Computed values

| crystal | space group | functional | result |
|---|---|---|---|
| Na2TeCl6 | R-3, rhombohedral | r2SCAN+rVV10 | exfoliation energy 9.7 meV/Å²; exfoliation energy 44 meV/atom; layer ionisation energy 7.62 eV |
| Sr6RhPt | Amm2, orthorhombic | r2SCAN+rVV10 | exfoliation energy 46.8 meV/Å²; exfoliation energy 250 meV/atom; layer states at Fermi level 0.37 per eV per atom; layer step in vacuum level 0.01 eV; layer thickness between outermost nuclei 4.53 Å |
| aluminium thiophosphate (AlPS4) | P2_1/c, monoclinic | r2SCAN+rVV10 | exfoliation energy 14.5 meV/Å²; exfoliation energy 56 meV/atom; layer ionisation energy 6.38 eV; layer electron affinity 3.56 eV; layer thickness between outermost nuclei 3.38 Å |
| Nb2PdTe6 | C2/m, monoclinic | r2SCAN+rVV10 | exfoliation energy 23.4 meV/Å²; exfoliation energy 94 meV/atom; layer states at Fermi level 0.23 per eV per atom; layer band overlap 0.60 eV; layer work function 4.82 eV |
| tungsten(IV) sulfide (WS2) | P-6m2, hexagonal | r2SCAN+rVV10 | exfoliation energy 14.4 meV/Å²; exfoliation energy 42 meV/atom; exfoliation energy from a better stacking 22.4 meV/Å²; layer ionisation energy 5.95 eV |
| SrRuP | P4/nmm, tetragonal | r2SCAN+rVV10 | exfoliation energy 61.2 meV/Å²; exfoliation energy 164 meV/atom; layer states at Fermi level 0.61 per eV per atom; layer work function 3.13 eV; layer net moment 0.59 μB per formula unit |
| La2N | P-3m1, trigonal | r2SCAN+rVV10 | exfoliation energy 85.8 meV/Å²; exfoliation energy 339 meV/atom; layer states at Fermi level 1.05 per eV per atom; layer work function 3.65 eV; layer thickness between outermost nuclei 2.78 Å |
| Ag2Te | P-3m1 | r2SCAN+rVV10 | exfoliation energy 23.6 meV/Å²; exfoliation energy 75 meV/atom; layer ionisation energy 4.83 eV; layer electron affinity 4.11 eV |